Calculated properties

Crystal  Symmetry  Theory  Volume per atom [Å³ per atom]
Sc2O2ClBr  Pmm2  r2SCAN+D3(BJ)  19.3
Fe2CoGe  F-43m  MACE-MPA-0 (machine-learned potential)  11.8
Ba6IrO2  C2/m  DFT-PBEsol  42.0
SnAgCl3  R-3  AM05  27.3
GaLaSe2  Pmc21  DFT-r2SCAN  25.0
WVAsP  Pmn21  r2SCAN+D3(BJ)-ATM  14.7
Ag3Co3Al2  Pm  PET-OMat-S (machine-learned potential)  14.3
GaZn3Pt4  I4/mmm  PET-OMat-S (machine-learned potential)  14.7